First-principles data

r²SCAN gives the recoil ejection of OH from the surface of rearranged form of amorphous HfO2 with F, then modified (added HF: 3.3 per nm²) (kick along the outward normal to the group OH as a whole, which has 3 O-Hf bonds to the surface and whose O lies 3.07 Å below the highest atom, 1.19 nm² cell at 0 K) (remark: a learned potential made the glass) a mean d_O-Hf to the surface prior to the kick of 2.35 angstrom, an initial O-H bond length within the group of 0.97 angstrom, a Q_Bader(group) before recoil of -0.69 e, a QTAIM charge of the kicked O atom prior to the kick of -1.37 e and a pre-recoil average Bader net charge of the hafnium atoms bonded to it of 2.65 e.